## trigonal CSiSn(11-20) surface (P3m1), 5.5 Å thick layer
DFT-PBEsol results
mean distance to the nearest neighbour: 1.985 Å
distance between the film's outermost nuclei: 4.593 Å
shortest distance between two atoms: 1.420 Å